First-principles data

r2SCAN on r2SCAN+rVV10 geometries gives intact adsorbed Si2Cl6 on pristine p(2×2)-reconstructed Ge(100) with buckled dimers (coverage 0.78 per nm²) (remark: at best metastable, as a reacted form is lower) a shift of the vacuum level by the adsorbate (relative to the adsorbate-free surface) of 0.53 eV. r2SCAN on r2SCAN+rVV10 geometries predicts that intact adsorbed InMe3 on bare GaN(10-10) (coverage 1.01 per nm²) (remark: at best metastable, as a reacted form is lower) has a shift of the vacuum level by the adsorbate (relative to the adsorbate-free surface) of -0.03 eV. r2SCAN on r2SCAN+rVV10 geometries gives reacted atomic O (turned into H2NO (with NH2 from the slab, on Hf)) on aminated monoclinic HfO2(001), with 3.8 bridging NH2 and 3.8 bridging OH per nm² (coverage 0.95 per nm²) (remark: the surface is metastable, as it has a lower form; other products may be lower) a shift of the vacuum level by the adsorbate (relative to the adsorbate-free surface) of 0.13 eV. r2SCAN on r2SCAN+rVV10 geometries gives reacted SiH4 (split into SiH3 (on O) and H (on Ga)) on bare β-Ga2O3 (010) surface (coverage 0.73 per nm²) (remark: the surface is metastable, as it has a lower form; other products may be lower) a shift of the vacuum level by the adsorbate (relative to the adsorbate-free surface) of -0.18 eV. r2SCAN on r2SCAN+rVV10 geometries predicts that the adsorbed product of the step O-H* + SiH(NMe2)3 → O-SiH(NMe2)2* + HNMe2 on OH-terminated anatase TiO2(001) (4.7 terminal OH nm⁻²) (coverage 0.78 per nm²) (remark: the real surface's full reconstruction is left out; the product may have lower forms) has a shift of the vacuum level by the adsorbate (relative to the adsorbate-free surface) of -0.82 eV.